Computed values

Crystal  Symmetry  Case  Method  Result  experiment
trigonal strontium mercury nickel oxide Sr2HgNi2O5  P-3m1, no. 164  -  r2SCAN+U  mean atomic volume 15.9 Å³/atom  -
monoclinic PbLuO2F  P21/c, no. 14  -  r2SCAN+rVV10  E_form -3.01 eV per atom  -
tetragonal Y-Pt-Au-Pb compound Y3Pt2AuPb3  I-4m2, no. 119  no spin  DFT (r2SCAN)  E_form -0.93 eV per atom  -
trigonal thallium antimony telluride  P-3m1, no. 164  -  r2SCAN+rVV10  mass density 7.13 g/cm^3; E_coh per atom 2.76 eV per atom; Fermi-level density of states 0.022 per eV per atom  TlSbTe2 (R-3m): density 7.26 g/cm³
orthorhombic potassium cobalt oxide KCoO2  Cmcm, no. 63  -  r2SCAN+rVV10  rigidity modulus 20.5 GPa; Young's modulus (Y) 53.2 GPa  -
cubic Mn-Ni-Zn compound Mn8Ni3Zn5  Pm-3m, no. 221  -  DFT (r2SCAN)  mass density 7.28 g/cm^3; formation energy with respect to competing phases 13 meV/atom; E_coh per atom 3.11 eV per atom; Fermi-level density of states 0.38 per eV per atom  -
triclinic CaZrSiO5  P-1, no. 2  -  DFT (r2SCAN)  E_form -3.43 eV per atom  -
monoclinic BaLu(BO3)(CO3)  P21/m, no. 11  -  DFT (PBE)  mean atomic volume 13.1 Å³/atom  -
tetragonal LiBSe2  I-42d, no. 122  -  hybrid DFT (HSE06)  calculated minimum direct band gap 2.83 eV  -
cubic Ni-Ga compound Ni9Ga7  Pm-3m, no. 221  -  DFT (r2SCAN)  E_form -0.33 eV per atom  -
rhombohedral neptunyl(VI) fluoride  R-3m, no. 166  -  r2SCAN+rVV10  mass density 6.74 g/cm^3; formation energy with respect to competing phases 11 meV/atom; E_coh per atom 5.72 eV per atom  density 6.41 g/cm³ (calculated from X-ray cell, X-ray diffraction)
monoclinic copper gold chloride CuAuCl4  P2/c, no. 13  -  r2SCAN+D4  magnetic moment 0.00 μB per atom  -